Computed values

crystal  space group  theory  ρ [g cm⁻³]  mean nearest-neighbor separation [Å]  unit-cell edge length a [Å]  unit-cell edge length b [Å]  unit cell dimension c [Å]  angle between the a and c axes of the conventional cell [deg]
NiPd<sub>3</sub>Au<sub>2</sub>Sn<sub>8</sub>  Pm  DFT (r2SCAN)  9.525  2.707  7.559  4.323  9.537  105.6